DFT results

Calculations on Ca2La3Ir2 [C2/m] with r2SCAN yield an E$_{form}$ of -0.52 eV/atom.